Crystal; Space group; Theory; Mean Bader charge (V) [e]; Mean Bader charge (Pd) [e]; Mean Bader charge (Ge) [e]
V2Pd8Ge; #71; r²SCAN; 1.27; -0.39; 0.57